DFT results

amorphous SiO2 with 4.1 OH/nm², reaction O-[C5H13O2Si]* + Mo(NtBu)2(NMe2)2 → O-Mo(NtBu)2(NMe2)* + [C5H13O2Si]NMe2 (Mo(NtBu)2(NMe2)2 = bis(tert-butylimido)bis(dimethylamido)molybdenum) at a full inhibitor layer of trimethoxy(propyl)silane (bound by Si(nPr)(OMe)3 + H* → SiC5H13O2* + CH4O; 2.8 per nm²), less one molecule per cell,, slab cell with a surface area of 1.45 nm² by r²SCAN+rVV10 (remark: an unconfirmed saddle; one patch of a glass that a learned potential made; the slab has a lower form) -> Bader charge of the reacting O atom at the transition state -1.58 e, Bader charge of the reacting Si atom at the transition state 3.19 e, Bader charge of the reacting Mo atom at the transition state 2.27 e, Bader charge of the reacting N atom at the transition state -1.42 e